With DFT (r2SCAN), we obtain for the non-dissociated 60° dislocation in ZnTe (space group F-43m) (1/2⟨110⟩(111) slip system, line along ⟨110⟩, most stable core structure found, dipole array with a core–core distance of 20 Å) (remark: the same calculation in HSE06 missed its lab check) a highest filled level above the bulk valence band (over both cores, with a bulk gap of 1.8 eV) of 0.48 eV and a lowest empty level above the bulk valence band (over both cores, with a bulk gap of 1.8 eV) of 1.52 eV.
With dielectric-dependent r2SCAN hybrid on r2SCAN geometries, we obtain for the 90° Shockley partial dislocation in C (space group Fd-3m) (Burgers vector 1/6⟨112⟩, line along ⟨110⟩, glide plane (111), core structure: glide set, with the single-period reconstruction, dipole array with cores 12 Å apart) (remark: the same calculation in HSE06 missed its lab check) a highest filled level above the bulk valence band (with a bulk gap of 5.59 eV) of 0.03 eV and a lowest empty level above the bulk valence band (with a bulk gap of 5.59 eV) of 5.00 eV.
Calculations on the non-dissociated 60° dislocation in AlP (space group F-43m) (Burgers vector 1/2⟨110⟩, line along ⟨110⟩, glide plane (111), core structure: shuffle set, with a fivefold column, dipole array with cores 18 Å apart) with DFT (r2SCAN) (remark: the same calculation in HSE06 missed its lab check) yield a highest filled level above the bulk valence band (over both cores, with a bulk gap of 1.92 eV) of 0.86 eV and a lowest empty level above the bulk valence band (over both cores, with a bulk gap of 1.92 eV) of 1.00 eV.
With DFT (r2SCAN), we obtain for the threading dislocation with b = 1/3⟨11-23⟩ (mixed type) in InN (space group P6_3mc) (Burgers vector 1/3⟨11-23⟩, line along [0001], glide plane (1-100), core structure: 5/7 ring, dipole array with cores 21 Å apart) (remark: the same calculation in HSE06 missed its lab check; the cell has little or no gap, so it may not be converged; bands overlap or are partly filled) a highest filled level above the bulk valence band (with a bulk gap of 0.08 eV) of 0.47 eV and a lowest empty level above the bulk valence band (with a bulk gap of 0.08 eV) of 0.45 eV.
With DFT (r2SCAN), we obtain for the non-dissociated 60° dislocation in ZnSe (space group F-43m) (1/2⟨110⟩(111) slip system, line along ⟨110⟩, most stable core structure found, dipole array with a core–core distance of 19 Å) (remark: the same calculation in HSE06 missed its lab check; the cell has little or no gap, so it may not be converged; bands overlap or are partly filled) a highest filled level above the bulk valence band (over both cores, with a bulk gap of 1.88 eV) of 0.28 eV and a lowest empty level above the bulk valence band (over both cores, with a bulk gap of 1.88 eV) of 0.27 eV.
With HSE06 on r2SCAN geometries, we obtain for the 90° Shockley partial dislocation in BN (space group F-43m) (1/6⟨112⟩(111) slip system, line along ⟨110⟩, most stable core structure found, dipole array with a core–core distance of 12 Å) (remark: this method missed its lab check) a highest filled level above the bulk valence band (over both cores, with a bulk gap of 5.79 eV) of 1.91 eV and a lowest empty level above the bulk valence band (over both cores, with a bulk gap of 5.79 eV) of 3.31 eV.
With dielectric-dependent r2SCAN hybrid on r2SCAN geometries, we obtain for the 30° Shockley partial dislocation in InP (space group F-43m) (Burgers vector 1/6⟨112⟩, line along ⟨110⟩, glide plane (111), core structure: glide set, unreconstructed, dipole array with cores 20 Å apart) (remark: the same calculation in HSE06 missed its lab check; the cell has little or no gap, so it may not be converged) a highest filled level above the bulk valence band (over both cores, with a bulk gap of 1.5 eV) of 0.72 eV and a lowest empty level above the bulk valence band (over both cores, with a bulk gap of 1.5 eV) of 1.03 eV.
With HSE06 on r2SCAN geometries, we obtain for the basal 90° Shockley partial in AlN (space group P63mc) (Burgers vector 1/3⟨1-100⟩, line along ⟨11-20⟩, glide plane (0001), lowest core structure found, dipole array with cores 14 Å apart) (remark: this method missed its lab check) a highest filled level above the bulk valence band (over both cores, with a bulk gap of 5.59 eV) of 1.48 eV and a lowest empty level above the bulk valence band (over both cores, with a bulk gap of 5.59 eV) of 3.32 eV.
Calculations on the non-dissociated 60° dislocation in CdTe (space group F-43m) (1/2⟨110⟩(111) slip system, line along ⟨110⟩, most stable core structure found, dipole array with a core–core distance of 22 Å) with DFT (r2SCAN) (remark: the same calculation in HSE06 missed its lab check) yield a highest filled level above the bulk valence band (over both cores, with a bulk gap of 1.17 eV) of 0.59 eV and a lowest empty level above the bulk valence band (over both cores, with a bulk gap of 1.17 eV) of 1.10 eV.
Calculations on the vacancy-type Frank partial dislocation in BAs (space group F-43m) (b = 1/3⟨111⟩, line direction ⟨110⟩, stacking fault on (111), lowest-energy core structure found, dislocation dipole array with core separation 14 Å) with DFT (r2SCAN) (remark: the same calculation in HSE06 missed its lab check) yield a highest filled level above the bulk valence band (over both cores, with a bulk gap of 1.4 eV) of -0.01 eV and a lowest empty level above the bulk valence band (over both cores, with a bulk gap of 1.4 eV) of 0.74 eV.
With dielectric-dependent r2SCAN hybrid on r2SCAN geometries, we obtain for the a-type threading dislocation in SiC (space group P6_3mc) (4H form, slip vector 1/3⟨11-20⟩ on (1-100), line sense along [0001], best core structure found by energy, cores of the dipole array 11 Å apart) (remark: the same calculation in HSE06 missed its lab check) a highest filled level above the bulk valence band (over both cores, with a bulk gap of 3.51 eV) of 0.43 eV and a lowest empty level above the bulk valence band (over both cores, with a bulk gap of 3.51 eV) of 2.60 eV.
With dielectric-dependent r2SCAN hybrid on r2SCAN geometries, we obtain for the Frank partial of interstitial type in BP (space group F-43m) (Burgers vector 1/3⟨111⟩, line along ⟨110⟩, fault plane (111), core structure: 5/7 ring, with every atom fourfold, dipole array with cores 16 Å apart) (remark: the same calculation in HSE06 missed its lab check; the cell has little or no gap, so it may not be converged; an electronic state is unsure) a highest filled level above the bulk valence band (over both cores, with a bulk gap of 2.0 eV) of 0.50 eV and a lowest empty level above the bulk valence band (over both cores, with a bulk gap of 2.0 eV) of 1.06 eV.
With dielectric-dependent r2SCAN hybrid on r2SCAN geometries, we obtain for the full screw dislocation in GaP (space group F-43m) (Burgers vector 1/2⟨110⟩, line along ⟨110⟩, core structure: glide set, reconstructed with a double period, dipole array with cores 19 Å apart) (remark: the same calculation in HSE06 missed its lab check) a highest filled level above the bulk valence band (with a bulk gap of 2.35 eV) of 0.17 eV and a lowest empty level above the bulk valence band (with a bulk gap of 2.35 eV) of 1.91 eV.
Calculations on the threading dislocation with b = 1/3⟨11-23⟩ (mixed type) in ZnO (space group P6_3mc) (Burgers vector 1/3⟨11-23⟩, line along [0001], glide plane (1-100), core structure: 5/7 ring, dipole array with cores 18 Å apart) with dielectric-dependent r2SCAN hybrid on r2SCAN geometries (remark: the same calculation in HSE06 missed its lab check) yield a highest filled level above the bulk valence band (with a bulk gap of 3.36 eV) of 0.18 eV and a lowest empty level above the bulk valence band (with a bulk gap of 3.36 eV) of 3.22 eV.
With HSE06 on r2SCAN geometries, we obtain for the vacancy-type Frank partial dislocation in Ge (space group Fd-3m) (Burgers vector 1/3⟨111⟩, line along ⟨110⟩, fault plane (111), core structure: 5/7 ring, with every atom fourfold, dipole array with cores 17 Å apart) (remark: this method missed its lab check; the cell has little or no gap, so it may not be converged) a highest filled level above the bulk valence band (with a bulk gap of 0.77 eV) of 0.06 eV and a lowest empty level above the bulk valence band (with a bulk gap of 0.77 eV) of 0.28 eV.
Calculations on the vacancy-type Frank partial dislocation in GaSb (space group F-43m) (b = 1/3⟨111⟩, line direction ⟨110⟩, stacking fault on (111), lowest-energy core structure found, dislocation dipole array with core separation 18 Å) with DFT (r2SCAN) (remark: the same calculation in HSE06 missed its lab check) yield a highest filled level above the bulk valence band (over both cores, with a bulk gap of 0.42 eV) of 0.04 eV and a lowest empty level above the bulk valence band (over both cores, with a bulk gap of 0.42 eV) of 0.36 eV.
With DFT (r2SCAN), we obtain for the screw-type threading dislocation in GaN (space group P6_3mc) (Burgers vector [0001], line along [0001], core structure: double 6 ring, with bonds between like atoms, dipole array with cores 19 Å apart) (remark: the same calculation in HSE06 missed its lab check) a highest filled level above the bulk valence band (with a bulk gap of 2.37 eV) of 1.07 eV and a lowest empty level above the bulk valence band (with a bulk gap of 2.37 eV) of 2.24 eV.